Calculated properties

compound & space group & system & theory & remark & result \\
\hline
tetragonal germanium dioxide & - & (0 0 1)-oriented surface, d_slab = 7.2 Å & PBEsol+D3(BJ) & doubtful: it includes the strain energy of another functional's geometry & surface energy 2.65 J/m2 \\
WMoO4 & P-6m2 & - & PBE+D3(BJ) & - & bulk elastic modulus 107 GPa \\